Simulation summary

With DFT (PBEsol), we obtain for SrTa$_2$S$_6$ [P$\bar{3}$1m] (remark: doubtful) a mean electron mass of 0.92 m_e.